DFT results

NiBi3 in No. 62, compare: mixture
functional: LDA against the same mixture
energy above the competing phase assemblage in the local-density approximation: -17 meV per atom

GdYI5Br in P1
functional: r2SCAN+rVV10
volumetric mass density: 4.48 g/cc
energy above the convex hull of competing phases: 77 meV per atom
energy of cohesion: 3.79 eV per atom

BaWO4 (barium tungsten oxide) in No. 125
functional: GGA-PBEsol
volumetric mass density: 6.50 g/cc
experiment: BaWO4 (tetragonal, I41/a): density 6.35 g/cm³

Tc2OsRh2 in No. 160
functional: r²SCAN
average volume per atom: 14 Å^3/atom